Calculated properties

3C-SiC (F-43m) with Al on 3.7% of the C sites (1.8×10²¹ cm⁻³), periodic array of neutral dopants, at the undoped r2SCAN lattice, no spin-orbit coupling
functional: TASK on r²SCAN geometries
remark: not checked against measurements; the valence band edge is ill-defined
theoretical mean energy of the lowest minority-spin impurity band in the gap (above the valence band edge): 0.94 eV
theoretical bottom of the lowest minority-spin impurity band in the gap (above the valence band edge): 0.48 eV
theoretical top of the lowest minority-spin impurity band in the gap (above the valence band edge): 2.01 eV
filling of the lowest minority-spin impurity band in the gap: 95 %
share on Al of the lowest minority-spin impurity band in the gap: 22 %
share on Al's neighbors of the lowest minority-spin impurity band in the gap: 36 %